Computed values

r2SCAN gives an O atom (bonded to 2 In and 1 Ga; 3.72 Å from the defect) at an O vacancy holding two H (charge +2; as one H on metal and a hydroxyl; the missing O was bonded to 3 In; nearest metals In at 2.1 Å, In at 2.1 Å, In at 2.2 Å, In at 3.0 Å and In at 3.5 Å) in amorphous 4:1:1 indium-gallium-zinc oxide (remark: such values missed their lab check; a learned potential made the glass; the structure isn't a minimum in HSE06) a ¹⁷O quadrupolar coupling constant C_Q of 4.86 MHz and an electric-field-gradient (EFG) asymmetry η of 0.52. LAK on r2SCAN geometries gives an O atom (bonded to 3 Ga; 3.01 Å from the defect) at interstitial H (charge -1; as a hydroxyl; nearest metals Zn at 2.6 Å, Ga at 2.6 Å, Zn at 2.7 Å, Zn at 2.8 Å and Ga at 2.9 Å) in Ga-Zn-O in the amorphous phase (Ga:Zn at. ratio 1:1) (remark: such values missed their lab check; a learned potential made the glass; metals trap two of the electrons) a ¹⁷O quadrupolar coupling constant C_Q of 5.07 MHz. r2SCAN with semicore states gives an O atom (bonded to 2 In and 2 Zn at 1.89 to 2.33 Å) in In-Zn-O in the amorphous phase (In:Zn at. ratio 1:2) (defect-free, quenched sample 7) (remark: such values missed their lab check; a learned potential made the glass) a ¹⁷O quadrupolar coupling constant C_Q of 2.11 MHz. r2SCAN predicts that an O atom (bonded to 3 Ga; 2.94 Å from the defect) at interstitial H (charge +1; as a hydroxyl; nearest metals Ga at 2.4 Å, Ga at 2.4 Å, Zn at 2.4 Å, Ga at 2.8 Å and Zn at 3.1 Å) in amorphous In-Ga-Zn oxide (In:Ga:Zn = 1:4:1) (remark: such values missed their lab check; a learned potential made the glass) has a ¹⁷O quadrupolar coupling constant C_Q of 4.62 MHz and an electric-field-gradient (EFG) asymmetry η of 0.77. LAK on r2SCAN geometries predicts that an O atom (bonded to 1 In and 3 Zn; 2.82 Å from the defect) at an O vacancy (charge 0; the missing O was bonded to 2 In and 2 Zn; nearest metals In at 1.5 Å, In at 2.0 Å, Zn at 2.5 Å, Zn at 2.9 Å and Zn at 3.0 Å) in amorphous In-Zn oxide (In:Zn = 1:3) (remark: such values missed their lab check; a learned potential made the glass; includes a lasting rearrangement of the glass; the sign means little, as η is near 1) has a ¹⁷O quadrupolar coupling constant C_Q of 2.75 MHz. HSE06 on r2SCAN geometries predicts that an O atom (bonded to 4 In; 3.26 Å from the defect) at an O vacancy (charge 0; the missing O was bonded to 3 In; nearest metals In at 2.3 Å, In at 2.3 Å, In at 2.4 Å, In at 2.8 Å and In at 3.2 Å) in amorphous In-Zn oxide (In:Zn = 5:1) (remark: such values missed their lab check; a learned potential made the glass) has a ¹⁷O quadrupolar coupling constant C_Q of 2.01 MHz. r2SCAN predicts that an O atom (bonded to 2 In and 1 Ga; 2.50 Å from the defect) at interstitial H (charge +1; as a hydroxyl; nearest metals Zn at 2.3 Å, In at 2.4 Å, Ga at 2.6 Å, In at 2.6 Å and Ga at 2.8 Å) in amorphous 1:2:1 indium-gallium-zinc oxide (remark: such values missed their lab check; a learned potential made the glass) has a ¹⁷O quadrupolar coupling constant C_Q of 5.71 MHz and an electric-field-gradient (EFG) asymmetry η of 0.29. r2SCAN predicts that an O atom (bonded to 4 In; 2.78 Å from the defect) at an O vacancy (charge +2; the missing O was bonded to 4 In; nearest metals In at 2.1 Å, In at 2.3 Å, In at 2.6 Å, In at 2.7 Å and In at 3.3 Å) in amorphous In2O3 (remark: such values missed their lab check; a learned potential made the glass) has a ¹⁷O quadrupolar coupling constant C_Q of 3.05 MHz and an electric-field-gradient (EFG) asymmetry η of 0.28. LAK on r2SCAN geometries predicts that an O atom (bonded to 1 In and 2 Ga at 1.89 to 2.17 Å) in In-Ga-O in the amorphous phase (In:Ga at. ratio 1:1) (defect-free, quenched sample 6) (remark: such values missed their lab check; a learned potential made the glass) has a ¹⁷O quadrupolar coupling constant C_Q of 3.88 MHz. HSE06 on r2SCAN geometries gives an O atom (bonded to 3 In; 3.36 Å from the defect) at an O vacancy holding one H (charge +1; as H on metal; the missing O was bonded to 1 In and 2 Ga; nearest metals Ga at 1.7 Å, In at 2.0 Å, Ga at 2.6 Å, Ga at 3.3 Å and In at 3.4 Å) in amorphous In-Ga oxide (In:Ga = 1:2) (remark: such values missed their lab check; a learned potential made the glass) a ¹⁷O quadrupolar coupling constant C_Q of 5.16 MHz. r2SCAN predicts that an O atom (bonded to 3 Ga; 3.71 Å from the defect) at interstitial H (charge +1; as a hydroxyl; nearest metals Ga at 2.4 Å, Zn at 2.5 Å, Ga at 2.5 Å, Ga at 2.6 Å and Zn at 3.3 Å) in Ga-Zn-O in the amorphous phase (Ga:Zn at. ratio 2:1) (remark: such values missed their lab check; a learned potential made the glass) has a ¹⁷O quadrupolar coupling constant C_Q of 5.76 MHz and an electric-field-gradient (EFG) asymmetry η of 0.30. HSE06 on r2SCAN geometries predicts that an O atom (bonded to 3 Zn; 3.72 Å from the defect) at interstitial H (charge -1; as H on metal; nearest metals Zn at 1.6 Å, Zn at 1.8 Å, Zn at 3.1 Å, Zn at 3.2 Å and Ga at 3.3 Å) in Ga-Zn-O in the amorphous phase (Ga:Zn at. ratio 1:5) (remark: such values missed their lab check; a learned potential made the glass; usually not the lowest form at this charge) has a ¹⁷O quadrupolar coupling constant C_Q of 4.89 MHz. LAK on r2SCAN geometries predicts that an O atom (bonded to 4 Zn; 3.79 Å from the defect) at an O vacancy (charge 0; the missing O was bonded to 1 Ga and 2 Zn; nearest metals Zn at 1.3 Å, Ga at 1.6 Å, Zn at 2.2 Å, Zn at 3.4 Å and Ga at 3.4 Å) in Ga-Zn-O in the amorphous phase (Ga:Zn at. ratio 1:2) (remark: such values missed their lab check; a learned potential made the glass) has a ¹⁷O quadrupolar coupling constant C_Q of 2.30 MHz. r2SCAN gives an O atom (bonded to 2 In, 1 Ga and 1 Zn; 3.41 Å from the defect) at two interstitial H from a split H2 (charge 0; as one H on metal and a hydroxyl; the metals nearest to either H are Zn at 1.6 Å, Zn at 1.9 Å, Ga at 2.3 Å, Zn at 2.5 Å and In at 2.7 Å) in amorphous 3:1:2 indium-gallium-zinc oxide (remark: such values missed their lab check; a learned potential made the glass; includes a lasting rearrangement of the glass) a ¹⁷O quadrupolar coupling constant C_Q of 3.22 MHz and an electric-field-gradient (EFG) asymmetry η of 0.84. LAK on r2SCAN geometries predicts that an O atom (bonded to 2 In and 2 Zn; to 2 In and 1 Zn without the defect; 3.25 Å from the defect) at an O vacancy with one H 3.6 Å away (charge -1; as H on metal; the missing O was bonded to 2 In and 1 Zn; the metals nearest to the vacant site are In at 1.6 Å, In at 2.1 Å, In at 2.2 Å, Zn at 2.6 Å and Zn at 3.1 Å) in amorphous In-Ga-Zn oxide (In:Ga:Zn = 3:1:1) (remark: such values missed their lab check; a learned potential made the glass; it may ionize in a larger cell; metals trap two of the electrons, and in HSE06 such forms are almost never as stable as charge +1) has a ¹⁷O quadrupolar coupling constant C_Q of 2.09 MHz. r2SCAN gives an O atom (bonded to 3 Ga; 3.03 Å from the defect) at interstitial H (charge -1; as a hydroxyl; nearest metals Ga at 2.3 Å, Ga at 2.4 Å, Ga at 2.6 Å, Zn at 2.7 Å and Ga at 3.1 Å) in Ga-Zn-O in the amorphous phase (Ga:Zn at. ratio 5:1) (remark: such values missed their lab check; a learned potential made the glass; metals trap two of the electrons) a ¹⁷O quadrupolar coupling constant C_Q of 4.98 MHz and an electric-field-gradient (EFG) asymmetry η of 0.28.